Computed values

silver orthophosphate (space group P$\bar{3}$m1) / r2SCAN+D3(BJ) / formation energy -1.22 eV per atom; vs experimental value: Ag3PO4 (P-43n): formation enthalpy = -988.31 kJ/mol
Pt$_{3}$Ti$_{3}$Ge$_{2}$C (space group I$\bar{4}$m2) / r2SCAN meta-GGA / formation energy -0.49 eV per atom
Ta$_{5}$WC$_{6}$ (space group C222) / r2SCAN+SOC / formation energy -0.13 eV per atom
K3Zn2F7 (space group I4/mmm) / r2SCAN+D3(BJ)-ATM / formation energy -2.88 eV per atom
AlW (space group I4$_{1}$/amd) / HSE06 hybrid DFT (remark: doubtful: it includes the strain energy of another functional's geometry) / formation energy -0.04 eV per atom
Pb$_{2}$RuCaO$_{6}$ (space group R$\bar{3}$) / DFT (PBEsol) / formation energy -1.49 eV per atom
SnGe3Si6 (space group R3m) / HSE06 hybrid DFT / formation energy 0.07 eV per atom
HgBe3S2Te2 (space group R3m) / r2SCAN meta-GGA / formation energy -0.60 eV per atom